MACE-MPA-0+D3(BJ) (machine-learned potential) gives Na2TaNbO6 (P4/m) (remark: doubtful: the cell and its end members may not have kept one structure) an enthalpy of mixing ΔH_mix from the P4/mbm end members NaNbO3 and NaTaO3 of -1.519 meV/atom.